First-principles data

| Crystal | Space group | Functional | Colour CIELAB (L*) | Colour CIELAB (a*) | Colour CIELAB (b*) | Colour CIELAB (C*) |
|---|---|---|---|---|---|---|
| hcp Eu | P63/mmc, No. 194 | DFT-r2SCAN | 76 | 1 | 0.00 | 1 |
| La2Ni4In3 | Cmce, No. 64 | DFT-r2SCAN | 76 | 0.00 | 0.00 | 1 |